FrAuSn2 in Cmcm was studied in r²SCAN, where its principal EFG component Vzz at the Au site equals 23.1 ×10²¹ V/m², its asymmetry parameter of the electric field gradient at Au equals 0.25, its size of the Au NMR quadrupolar coupling CQ equals 306 MHz and its max. NQR freq. (Au) equals 155 MHz.

Within r²SCAN, CsKAuH3 in P63/mmc is found to have a principal EFG component Vzz at the Au site of 95.0 ×10²¹ V/m², an asymmetry parameter of the electric field gradient at Au of 0.00, a size of the Au NMR quadrupolar coupling CQ of 1256 MHz and a max. NQR freq. (Au) of 628 MHz.